Calculations on the (010) surface of Ta2AsP (space group Imm2) (8.5 Å film) with GGA-PBEsol yield a workfunction of 4.8 eV.

Calculations on the (100) surface of MnP-type PtGe (space group Pnma) (5.7 Å film) with GGA-PBE yield a workfunction of 5.0 eV.

Calculations on the fluorite-type lutetium dihydride (111) surface (t_film = 5.8 Å) with PBE+D3 yield a workfunction of 2.9 eV.

With GGA-PBEsol, we obtain for a film with its surfaces parallel to the (110) planes of LaSe (lanthanum monoselenide) (~8 Å thick) a workfunction of 2.6 eV.